First-principles data

According to r²SCAN, YIn2GaN4 in P3m1 has a computed smallest direct gap of 1.016 eV.
According to r²SCAN, Sc5Ga3N8 in R-3m has a computed smallest direct gap of 2.012 eV.
According to DSH, Mg2YSbO6 in R-3 has a computed smallest direct gap of 7.476 eV.
At the HSE06 level, TlAuBr₄ in C2/m, monoclinic (-0.75% biaxial strain in the (010) plane) shows a computed smallest direct gap of 1.622 eV.
At the HSE12s level, InFe₂Ta in Fm3̄m, cubic shows a computed smallest direct gap of 2.443 eV.
At the HSE06 level, zinc-blende GaAs in F-43m (+1% biaxial strain in the (110) plane) shows a computed smallest direct gap of 1.186 eV. Measurements on unstrained GaAs (cubic, F-43m) find a band gap of 1.35 eV.
At the HSE06 level, InCd₂NaSe₃S in Cm, monoclinic (on the lattice of NaCd2GaSe3S) shows a computed smallest direct gap of 2.103 eV.
At the DD-PBE0 level, SnAg₂BaS₂Se₂ in C2, monoclinic shows a computed smallest direct gap of 1.811 eV.
At the DD-r2SCANH level, GeC₂N₄ in Pn3̄m, cubic (on the lattice of SiC2N4) shows a computed smallest direct gap of 7.862 eV.
At the GGA-PBEsol level, ordered Ge₀.₅Si₀.₅O₂ in Cmmm, orthorhombic (+1% biaxial strain in the (001) plane) shows a computed smallest direct gap of 2.912 eV.
According to B1WC, BiSb3SeTe5 in Pm (on the lattice of InSb3SeTe5) has a computed smallest direct gap of 0.444 eV.
According to r2SCAN+D3(BJ), 2H-WS2 in P63/mmc (at 6 GPa) has a computed smallest direct gap of 2.010 eV. In experiments on WS2 (P63/mmc) at ambient pressure, the smallest direct gap is 2.0 eV (300 K, A exciton transition energy, exciton binding not added).